According to AM05, Ba$_2$SrCaSe$_4$ (#10) (remark: doubtful: it includes the strain energy of another functional's geometry) has a formation energy of -2.0 eV per atom.
According to DFT-r2SCAN, Sc$_4$RuZn (#123) has a formation energy of -0.4 eV per atom.
At the r2SCAN+D3(BJ) level, Mo$_2$Zn (#164) shows a formation energy of 0.1 eV per atom.
At the DFT (LDA) level, BaS2 (C2/c) shows a formation energy of -1.6 eV per atom.
According to DFT (LDA), Cu₂Al₂TeSeS₂ (P1, No. 1) (remark: doubtful: it includes the strain energy of another functional's geometry) has a formation energy of -0.7 eV per atom.
According to PET-MAD-S 1.6 (machine-learned potential), Sc$_4$Ru$_2$ZnGa (#166) has a formation energy of -0.6 eV per atom.
According to TM, Au$_2$SeCl$_2$ (#2) (remark: doubtful: it includes the strain energy of another functional's geometry) has a formation energy of -0.2 eV per atom.
According to r2SCAN+rVV10+SOC, ScSe$_5$ (#63) (remark: doubtful: it includes the strain energy of another functional's geometry) has a formation energy of -0.7 eV per atom.